HSE06 predicts that O on Si's site in diamond cubic Si in Fd-3m (charge -1, 1 unpaired electron, O relaxed off the site, like an interstitial beside a vacancy) (remark: from a small supercell, whose images affect the defect strongly) has an on-site IFC of O (softest axis) of 2.3 eV/Å², a middle eigenvalue of the on-site force-constant matrix of O of 5.1 eV/Å² and an on-site IFC of O (stiffest axis) of 38.9 eV/Å².
PBEsol predicts that the oxygen interstitial (O_i) in wurtzite GaN in P63mc, hexagonal (in the q = -2 charge state) has an on-site IFC of O (softest axis) of 13.2 eV/Å², a middle eigenvalue of the on-site force-constant matrix of O of 20.2 eV/Å² and an on-site IFC of O (stiffest axis) of 20.2 eV/Å².